Calculated properties

Within HSE06@PBE, the (010) surface of cotunnite (PbCl2) (Pnma) (4.5 Å film) is found to have a theoretical min. direct gap of 4.271 eV. In the lab, bulk PbCl2 (orthorhombic, Pnma) shows a band gap of 4.88 eV (298 K).

Within DFT (LDA), a neutral Sb vacancy in BiSbSe3 (R3m) (35-atom cell, from the pure elements) (remark: doubtful: it includes the strain energy of another functional's geometry) is found to have a defect formation energy of 2.40 eV.